| compound | symmetry | theory | real permittivity ε′ at 633 nm | dielectric loss factor ε″ at 633 nm wavelength |
|---|---|---|---|---|
| Mg4ZnIn5 | P-1 | r²SCAN | -37 | 22 |
| BaNi5Si2 | Immm | r²SCAN | -5.7 | 18 |
| Y3Pt4Ga2 | C2/m | r²SCAN | -4.4 | 13 |
| La2MgAu4Al3 | P-4m2 | r²SCAN | -5.3 | 14 |
| CaYAuSe3 | P21/m | r²SCAN | 9.1 | 2.3 |
| AgIr4S8 | C2/m | r²SCAN | 13 | 6.7 |
| YMg2S3 | P-3m1 | r²SCAN | 3.7 | 2.4 |
| HfNi2Ga5 | I4/mmm | r²SCAN | 0.60 | 27 |
| Au4Zn | I4/m | r²SCAN | -14 | 3.0 |
| Y3SnSe2 | C2/c | r2SCAN+rVV10 | 5.9 | 8.9 |
| Ti2TaNb | P4/mmm | r²SCAN | -3.2 | 12 |
| TiVCo | Cmcm | r²SCAN | 4.7 | 29 |
| Ni3Pt4Zn | I4/mmm | r²SCAN | -10 | 23 |
| Mg5Au6In | Immm | r²SCAN | -32 | 17 |
| MgAuIn2 | Cmcm | r²SCAN | -16 | 36 |
| HfRhAl | P-62m | r²SCAN | 7.5 | 23 |
| LaAuH | P4/nmm | r²SCAN | 0.70 | 8.7 |
| HfNiZn2 | Cmcm | r²SCAN | -4.6 | 14 |
| Sr2ZnGe2Si | P63/mmc | r²SCAN | 14 | 23 |
| RhPt2Bi4 | C2/m | r²SCAN | -7.3 | 20 |
| Cu3Au8Al2 | Cmmm | r²SCAN | -18 | 6.0 |
| Mg3Ag2Bi | P4/mmm | r²SCAN | -28 | 18 |
| Sc4HfP5 | Immm | r²SCAN | 9.7 | 11 |
| BaNi2Zn3 | Cmcm | r²SCAN | -7.4 | 13 |
| Sn6As2TeS3 | C2/m | r2SCAN+rVV10 | 4.6 | 31 |
| YNiZnGa2 | I-4m2 | r²SCAN | -1.5 | 9.3 |
| Sc4BiSbSe2 | P2/m | r²SCAN | 5.4 | 9.2 |
| ScPtP | P-6m2 | r²SCAN | 4.2 | 12 |
| SrMgAu2Ge2 | P-3m1 | r²SCAN | -2.5 | 14 |
| Mg5PtAg4 | P4/mmm | r²SCAN | -15 | 12 |
| Ni5AlSb | P4/mmm | r²SCAN | -13 | 21 |
| ScAuZn | P-6m2 | r²SCAN | -5.9 | 14 |